formula & symmetry & functional & volume [Å³/atom] \\
\hline
MgCoSn & P4/nmm & DFT-PBEsol & 17.7 \\
rhombohedral In4SbAs3Sn4S4 & R3m & DFT-r2SCAN & 28.3 \\